Simulation summary

Crystal, Symmetry, Case, Theory, Remark, Result
Hf3ZrCN2, R3m, +1.5% uniaxial strain along [11-20], DFT (PBEsol), -, volume 13.5 Å³ per atom
ZnGa2SiO6, P-6m2, in the unit cell of ZnGa2GeO6, r2SCAN+D3(BJ), -, mean distance to the nearest neighbour 1.829 Å; mean distance from the Si site to its 5 nearest neighbours 1.770 Å
KBa2O6I, R-3, -0.8% uniaxial strain along [11-20], r2SCAN meta-GGA, "doubtful: the cells may differ in a second way, such as a distortion that only some of them made, so their differences needn't come from the stated change", "hole mass (harmonic mean over directions) 2.388 m_e; energy relative to the unstrained cell -0.014 meV/atom; uniaxial stress, positive in tension 0.045 GPa"
In2Al4N3Sb3, Cm, -, DFT (PBEsol), doubtful, density of states within about 0.4 eV of the Fermi level 0.151 states/eV per atom
Sr2Ta2O7, C2/m, -, SCAN+rVV10, doubtful, hole mass (harmonic mean over directions) 1.850 m_e
ZnTiH6, Fm-3m, -, PBEsol+U, -, volume 10.9 Å³ per atom
Sr2SnPtO6, Fm-3m, -, EV93, -, onset of strong absorption (10 per μm) 2.654 eV; reflectance at 589 nm 19.92 %; refractive index at 589 nm 2.606; extinction coefficient at 589 nm 0.119; refractive index at 193 nm 1.799; extinction coefficient at 193 nm 0.786
Ni2AgPt4, Imm2, -, PET-OMat-S (machine-learned potential), -, formation energy 0.01 eV per atom